## HfSn3O8 [P2], neutral Cu interstitial, 24-atom cell, from the pure elements
r2SCAN+D3(BJ) results
E_f: 4.4 eV

## Mo2V3Co [R-3m]
LDA (VWN) results
density of electronic states g(E) within roughly 0.4 eV on either side of the Fermi level: 1.336 states/eV per atom

## Ge7C [Pmm2]
r2SCAN+rVV10 results
density of electronic states g(E) within roughly 0.4 eV on either side of the Fermi level: 0.061 states/eV per atom

## Zr3PtPd2Zn3 [P-62m], (10-10) surface plane, 6.2 Å film
PBEsol results
surface formation energy: 2.0 J m⁻²